crystal; symmetry; method; result
Hf4Ta2NbC7; No. 12; r²SCAN; "average distance d_avg from Nb to the 6 nearest atoms 2.259 angstrom; average distance d_avg from Ta to the 6 nearest atoms 2.252 angstrom"
NbMoSe4; No. 12; r2SCAN+D3(BJ); average distance d_avg from Nb to the 6 nearest atoms 2.577 angstrom
Sr4Ta3NbO14; No. 38; r²SCAN; average distance d_avg from Nb to the 6 nearest atoms 2.010 angstrom
NbV3N5; No. 8; r²SCAN; "average distance d_avg from Nb to the 6 nearest atoms 2.089 angstrom; average distance d_avg from V to the 6 nearest atoms 2.059 angstrom"
Nb3ReSe8; Cm; rev-vdW-DF2; average distance d_avg from Nb to the 6 nearest atoms 2.596 angstrom
Na2TaNbSe3Te; Cm; GGA-PBEsol; "average distance d_avg from Nb to the 6 nearest atoms 2.654 angstrom; average distance d_avg from Ta to the 6 nearest atoms 2.648 angstrom"
Na2Li2TaNb3Te8; No. 8; r²SCAN; "average distance d_avg from Nb to the 6 nearest atoms 2.819 angstrom; average distance d_avg from Ta to the 6 nearest atoms 2.812 angstrom"
Nb2Pt3S2Se8; C2/m; r2SCAN+D3(BJ); average distance d_avg from Nb to the 6 nearest atoms 2.614 angstrom